First-principles data

When rhombohedral In3Al2P5 in R3m (-1% (11-20) biaxial strain) is calculated with PBEsol, the hole eff. mass (directional harmonic avg.) is 0.244 mₑ, the elastic strain energy is 2.068 meV/atom and the mean biaxial stress (tension positive) is -1.432 GPa.
When orthorhombic MgSnSTe in Amm2 is calculated with WC, the density of states within about 0.2 eV of the Fermi energy is 0.037 states/eV per atom.